Calculated properties

rhombohedral ordered Ga0.2Al0.8P0.8As0.2 (R3m) / PET-OMAD-S (machine-learned potential) / V/N 20.9 Å^3/atom
rhombohedral Cr5Al2CN2 (R-3m), in the Ti5Al2CN2 lattice / GGA-PBEsol / calculated electronic band gap 0.00 eV
Mn2MoN (R-3m) / PBEsol+DMFT (remark: not the ground state) / largest long-lived d-shell local moment in the paramagnetic state 1.720 μ_B / largest instantaneous d-shell moment m_inst 2.541 μ_B / QP mass enhancement 4.157
orthorhombic BiSbTe (Pnma) / GGA-PBEsol / GH 19.04 GPa / Young's modulus (Voigt–Reuss–Hill average) 47.70 GPa / νH 0.253 / vL (polycrystal) 2.663 km/s / vt (polycrystal) 1.532 km/s / elastic-constant Debye temperature TD 160.8 K
Mn3CoNi4 (P4/mmm), +1.5% biaxial strain in the (001) plane / GGA-PBEsol (remark: doubtful) / E_strained − E_unstrained 3.248 meV/atom
NdNiAl2 (Cmcm) / mBEEF / density of states within about 0.2 eV of the Fermi energy 0.848 states/eV per atom / near-EF spin polarization 33.76 % / maximum site-projected spin moment 3.044 μ_B
orthorhombic Sc4S3 (Cmmm), [010], [100] shear strain component = +3.38% / GGA-PBEsol / density of states within about 0.2 eV of the Fermi energy 0.466 states/eV per atom / E_strained − E_unstrained 2.562 meV/atom / shear stress 1.316 GPa
tetragonal Au5Al3 (P4/mmm) / r²SCAN-L (remark: doubtful: it includes the strain energy of another functional's geometry) / heat of formation -0.22 eV per atom
hexagonal MoCu3 (P63/mmc) / MACE-MPA-0 (machine-learned potential) / heat of formation 0.34 eV per atom
monoclinic La2ScInO6 (P21/c), pressurized to 9 GPa / evGW0@r²SCAN / calculated electronic band gap 6.60 eV
hexagonal LaIrZn (P-62m) / optB88-vdW / density of states within about 0.2 eV of the Fermi energy 0.470 states/eV per atom
tetragonal TiFe2Zn (P4/mmm) / r²SCAN+rVV10 (remark: doubtful) / heat of formation -0.05 eV per atom